Task: estimate the PBEsol on HSE06 geometries result for a complex of zirconium replacing hafnium and copper at an interstitial site (Zr_Hf–Cu_i) in monoclinic hafnium dioxide (charge 0, spin 1/2, about C1 symmetry, nucleus: Hf with 7 O at 2.04 to 2.25 Å, 3.41 Å from the atom with the most spin) (remark: hardly checked against measurements for such a metal; this charge is never the stable one; the isotropic part lacks core polarization).
Answer: isotropic component of the ¹⁷⁷Hf hyperfine tensor 21.6 MHz and dipolar ¹⁷⁷Hf hyperfine coupling constant T (A∥ = a_iso + 2T) -0.69 MHz

Q: What does DD-PBE0 on HSE06 geometries give for Ga on Hf's site next to Sc on Hf's site in HfZrO4 (space group Pc) (polar orthorhombic phase, Hf and Zr in alternate (001) planes, charge -1, spin 1/2, about C1 symmetry, nucleus: Hf with 7 O at 2.03 to 2.26 Å, 3.75 Å from the atom with the most spin) (remark: this charge is never the stable one; the isotropic part lacks core polarization)?
A: The isotropic component of the ¹⁷⁷Hf hyperfine tensor is -3.63 MHz and the dipolar ¹⁷⁷Hf hyperfine coupling constant T (A∥ = a_iso + 2T) is 0.11 MHz.